PBE+D3(BJ) predicts that Sb in No. 221 (started as R-3m) (remark: doubtful) has an average DOS within approximately ±0.4 eV of the Fermi level of 0.478 states/eV per atom.
LDA predicts that TiNb4VN6 in Pmm2 (at 4 GPa) has an average DOS within approximately ±0.4 eV of the Fermi level of 0.526 states/eV per atom.
optB88-vdW predicts that PdS2 in No. 205 (on the lattice of PdSe2) has an average DOS within approximately ±0.4 eV of the Fermi level of 0.641 states/eV per atom.
GGA-PBEsol gives YInGeMoS8 in No. 119 (remark: doubtful) an average DOS within approximately ±0.4 eV of the Fermi level of 0.265 states/eV per atom.
r²SCAN gives ordered NbS0.75Se1.25 in No. 156 (+3% biaxial strain in the (0001) plane) (remark: doubtful: the average over energy may be far from the value at the Fermi level itself, and can even change the other way) an average DOS within approximately ±0.4 eV of the Fermi level of 0.717 states/eV per atom.
GGA-PBE predicts that Sn5Ge2Si5 in No. 156 has an average DOS within approximately ±0.4 eV of the Fermi level of 0.168 states/eV per atom.
GGA-PBE gives bct Sn in No. 139 an average DOS within approximately ±0.4 eV of the Fermi level of 0.536 states/eV per atom.
GGA-PBE gives MoSiO4 in No. 65 (on the lattice of MoGeO4) an average DOS within approximately ±0.4 eV of the Fermi level of 0.299 states/eV per atom and a maximum atom-resolved spin moment of 1.086 Bohr magnetons.
LDA gives MoTe2 in No. 205 an average DOS within approximately ±0.4 eV of the Fermi level of 0.961 states/eV per atom, a spin polarization around the Fermi energy of -22.57 % and a maximum atom-resolved spin moment of 1.316 Bohr magnetons.
LDA gives ordered W0.5Mo0.5B2 in No. 166 (-0.75% biaxial strain in the (10-10) plane) an average DOS within approximately ±0.4 eV of the Fermi level of 0.276 states/eV per atom.
GGA-PBE predicts that Ge11C in No. 8 has an average DOS within approximately ±0.4 eV of the Fermi level of 0.112 states/eV per atom.
GGA-PBEsol predicts that CsW3Cl9 in P-3 (+1.6% biaxial strain in the (0001) plane) (remark: doubtful: the average over energy may be far from the value at the Fermi level itself, and can even change the other way) has an average DOS within approximately ±0.4 eV of the Fermi level of 0.412 states/eV per atom.
GGA-PBEsol predicts that Nb3CN2 in No. 12 (-1.5% biaxial strain in the (001) plane) has an average DOS within approximately ±0.4 eV of the Fermi level of 0.418 states/eV per atom, an E_strain of 9.637 meV atom⁻¹ and an average in-plane stress (σxx + σyy)/2 (tensile > 0) of -9.193 GPa.
GGA-PBEsol predicts that Ag5InAsO6 in No. 149 has an average DOS within approximately ±0.4 eV of the Fermi level of 0.137 states/eV per atom.
GGA-PBE predicts that Cu2FeSnSe4 in No. 42 (-2.4% biaxial strain in the (100) plane) has an average DOS within approximately ±0.4 eV of the Fermi level of 0.413 states/eV per atom, a maximum atom-resolved spin moment of 3.077 Bohr magnetons, an E_strain of 8.340 meV atom⁻¹ and an average in-plane stress (σxx + σyy)/2 (tensile > 0) of -2.353 GPa.
PBE+SOC gives Nb5Ge3 in I4/mcm an average DOS within approximately ±0.4 eV of the Fermi level of 0.446 states/eV per atom.
r²SCAN gives TiRuO4 in No. 14 (+3% biaxial strain in the (010) plane) an average DOS within approximately ±0.4 eV of the Fermi level of 0.373 states/eV per atom, a spin polarization around the Fermi energy of -78.18 % and a maximum atom-resolved spin moment of 1.145 Bohr magnetons.
In experiments on unstrained MnTe (NiAs type, P63/mmc), the ordered moment is 5 μB (for Mn). GGA-PBEsol predicts that MnTe in No. 63 (+1.5% biaxial strain in the (001) plane) has an average DOS within approximately ±0.4 eV of the Fermi level of 0.626 states/eV per atom, a maximum atom-resolved spin moment of 3.685 Bohr magnetons, an E_strain of 2.319 meV atom⁻¹ and an average in-plane stress (σxx + σyy)/2 (tensile > 0) of 1.268 GPa.
rVV10 gives W2MoN3 in No. 156 an average DOS within approximately ±0.4 eV of the Fermi level of 0.717 states/eV per atom.
revPBE predicts that BiPd in P21/c has an average DOS within approximately ±0.4 eV of the Fermi level of 0.458 states/eV per atom.
GGA-PBEsol predicts that Hf5Nb3C8 in P4/mmm (-1.5% biaxial strain in the (100) plane) has an average DOS within approximately ±0.4 eV of the Fermi level of 0.246 states/eV per atom and an average in-plane stress (σxx + σyy)/2 (tensile > 0) of -9.533 GPa.
GGA-PBE gives CrTi6C4Al in P-6m2 (+1% biaxial strain in the (0001) plane) an average DOS within approximately ±0.4 eV of the Fermi level of 0.443 states/eV per atom, a spin polarization around the Fermi energy of 5.52 %, a maximum atom-resolved spin moment of 2.598 Bohr magnetons, an E_strain of 2.793 meV atom⁻¹ and an average in-plane stress (σxx + σyy)/2 (tensile > 0) of 3.707 GPa.
r²SCAN predicts that δ3-MoN (-3% uniaxial strain along [1-100]) (remark: doubtful: the cells may differ in a second way, such as a distortion that only some of them made, so their differences needn't come from the stated change) has an average DOS within approximately ±0.4 eV of the Fermi level of 0.394 states/eV per atom, an E_strain of 12.10 meV atom⁻¹ and a σ_uniaxial (tensile > 0) of -15.42 GPa.
GGA-PBEsol predicts that CdCuAl4O8 in F-43m (remark: doubtful) has an average DOS within approximately ±0.4 eV of the Fermi level of 0.245 states/eV per atom and a spin polarization around the Fermi energy of -74.25 %.